{"compound": "COF₂", "space_group": "Cmcm, No. 63", "method": "rev-vdW-DF2", "calculated VBM–CBM gap [eV]": 5.83}
{"compound": "Zr₂AlS₄", "space_group": "Fd3̄m, No. 227", "method": "DFT-r2SCAN", "calculated VBM–CBM gap [eV]": 0.00}
{"compound": "Be₂Sr₄GeSi₃O₁₄", "space_group": "Cm, No. 8", "method": "DFT-HSE06", "calculated VBM–CBM gap [eV]": 6.35}
{"compound": "CaMnSiS4", "space_group": "I222", "method": "DFT-HSE06", "calculated VBM–CBM gap [eV]": 3.47}
{"compound": "Zn₂AgKAs₂Se₆", "space_group": "I222, No. 23", "method": "DFT-HSE06", "calculated VBM–CBM gap [eV]": 2.00}
{"compound": "In3PO4", "space_group": "P63", "method": "DD-r²SCANH with spin-orbit coupling", "calculated VBM–CBM gap [eV]": 1.08}
{"compound": "ZnSrOS", "space_group": "R3m, No. 160", "method": "rev-vdW-DF2", "calculated VBM–CBM gap [eV]": 2.44}
{"compound": "AuTlS", "space_group": "Cmce, No. 64", "method": "DFT-r2SCAN", "calculated VBM–CBM gap [eV]": 0.46}